SnGeS2 (R3m) | r²SCAN | mass density 3.86 g cm⁻³ | energy above the convex hull of competing phases 125 meV per atom | cohesive energy per atom 3.54 eV atom⁻¹
defect chalcopyrite Al2HgTe4 | r²SCAN+rVV10 | mass density 5.63 g cm⁻³ | energy above the convex hull of competing phases -28 meV per atom | cohesive energy per atom 3.04 eV atom⁻¹ [experimental value: density 5.81 g/cm³ (defect chalcopyrite, structure assignment marked uncertain)]
Li2CuH3 (Immm) | r²SCAN | mass density 2.68 g cm⁻³ | energy above the convex hull of competing phases 124 meV per atom | cohesive energy per atom 2.53 eV atom⁻¹ | electronic density of states at the Fermi level N(E_F) 0.12 per eV per atom
CuNaO2 (Pmmn) | r²SCAN+U | mass density 4.48 g cm⁻³ | energy above the convex hull of competing phases 42 meV per atom
Pd5Si3 (Pbam) | r²SCAN | mass density 8.78 g cm⁻³ | energy above the convex hull of competing phases 140 meV per atom | cohesive energy per atom 4.81 eV atom⁻¹ | electronic density of states at the Fermi level N(E_F) 0.39 per eV per atom
CdCu2GeTeSe3 (Cm) | r²SCAN+rVV10 | mass density 5.84 g cm⁻³ | energy above the convex hull of competing phases 18 meV per atom | cohesive energy per atom 3.36 eV atom⁻¹
Ti2NbCdB4 (P-6m2) | r²SCAN | mass density 6.22 g cm⁻³ | cohesive energy per atom 5.94 eV atom⁻¹ | electronic density of states at the Fermi level N(E_F) 0.365 per eV per atom
Pd2Ba2CsSi15 (F-43m) | r²SCAN | mass density 4.04 g cm⁻³ | energy above the convex hull of competing phases 89 meV per atom | cohesive energy per atom 4.34 eV atom⁻¹ | electronic density of states at the Fermi level N(E_F) 0.36 per eV per atom
HgC6 (P6/mmm) | r²SCAN+rVV10 | mass density 4.40 g cm⁻³ | cohesive energy per atom 6.64 eV atom⁻¹ | electronic density of states at the Fermi level N(E_F) 0.005 per eV per atom
CrCuS2 (P3m1) | r²SCAN+rVV10 | mass density 4.61 g cm⁻³ | cohesive energy per atom 4.26 eV atom⁻¹
Ba4Bi2Cd2O12 (P1) | r²SCAN+rVV10 | mass density 7.23 g cm⁻³ | energy above the convex hull of competing phases 69 meV per atom | cohesive energy per atom 4.45 eV atom⁻¹
PaYO4 (I41/amd) | r²SCAN | mass density 8.26 g cm⁻³ | energy above the convex hull of competing phases -156 meV per atom | cohesive energy per atom 7.66 eV atom⁻¹
Pd6HfO8 (Fm-3m) | r²SCAN | mass density 7.32 g cm⁻³ | energy above the convex hull of competing phases 47 meV per atom | cohesive energy per atom 4.76 eV atom⁻¹
Ga2MgGeSb4 (I-4) | r²SCAN | mass density 4.98 g cm⁻³ | energy above the convex hull of competing phases 62 meV per atom | cohesive energy per atom 2.84 eV atom⁻¹
NOBF4 (P212121) | r²SCAN+rVV10 | mass density 2.45 g cm⁻³ | energy above the convex hull of competing phases 8 meV per atom | cohesive energy per atom 4.57 eV atom⁻¹ [experimental value: NOBF4 (rhombic, Pnma): density 2.185 g/cm³ (298 K)]
HfNiGa (P-62m) | r²SCAN | mass density 11.20 g cm⁻³ | energy above the convex hull of competing phases -64 meV per atom | cohesive energy per atom 5.29 eV atom⁻¹ | electronic density of states at the Fermi level N(E_F) 0.25 per eV per atom